First-principles data

## Na12Au2CuAgO8 in Amm2
DFT (r2SCAN) results
energy of mixing from Na6AuCuO4 and Na6AuAgO4 in the Cmmm structure: 1.232 meV/atom